[HSE06] rhombohedral BiCd2SbO6 in R-3: onset of strong absorption (10 per μm) = 3.908 eV, reflectance at 589 nm = 14.13 %, refractive index at 589 nm = 2.205, extinction coefficient at 589 nm = 0.000, refractive index at 193 nm = 2.123, extinction coefficient at 193 nm = 1.005
[RPA@r²SCAN] monoclinic Cl in C2/m: energy relative to the P21/c structure = -15.75 meV/atom